Calculated properties

DFT-HSE06 predicts that an N vacancy close to the Si3N4/GaN interface for the two polar orientations of GaN (1.4 Å into GaN from interface 1, Ga-polarity (0001) face of GaN touching Si3N4, 4 bonds to Ga) (remark: one site in one model; this method missed its lab check) has a vertical charge transition level above the GaN VBM (charge 0 → -1) of 3.88 eV, a Franck-Condon relaxation energy in charge state -1 after the vertical transition from 0 of 0.68 eV, a vertical charge transition level above the GaN VBM (charge -1 → 0) of 2.41 eV, a Franck-Condon relaxation energy in charge state 0 after the vertical transition from -1 of 0.79 eV and a ΔQ (0/-1) of 3.2 amu^½ Å.
r2SCAN+rVV10 gives a shorted capacitor of polar (Pca21) HfO2 (111) between Ir(111) electrodes (6 cation planes thick, fcc Ir strained to fit the film, abrupt single-domain model, polarization counted from cubic fluorite, at the interface that the polarization points away from) (remark: not checked against measurements) a film–electrode spacing, measured from the outermost cations to the first electrode plane of 2.97 angstrom, an electrode rumpling (first atomic layer) of 0.14 angstrom, a Q_Bader/A of the electrode's nearer half of 0.69 e/nm², a mean O Bader charge (outermost O sites of the film) of -1.21 e and a largest outward offset of the film's O from its terminal cation layer of 1.03 angstrom.
PBE0-D3(BJ)//ωB97X-D3(BJ) gives the gas-phase ion-pair formation e⁻ + GaMe2(PH3) → GaMe(PH3)⁺ + CH3⁻ + e⁻ (remark: not checked against measurements) a thermochemical reaction threshold ΔE(0 K) of 8.54 eV.
DFT-HSE06 predicts that the V_Zn defect in InGaZnO4 (P2/m, monoclinic) (Ga and Zn ordered in rows, charge +1, spin 1/2, about C1 symmetry, nucleus: In with 6 O at 2.15 to 2.25 Å, 3.97 Å from the atom with the most spin) (remark: the state is in doubt; the isotropic part lacks core polarization) has an A(¹¹⁵In) principal value (smallest in magnitude) of -3.95 MHz, a ¹¹⁵In A-tensor principal component (middle in magnitude) of -4.68 MHz and a ¹¹⁵In hyperfine A-tensor eigenvalue with the largest absolute value of -4.85 MHz.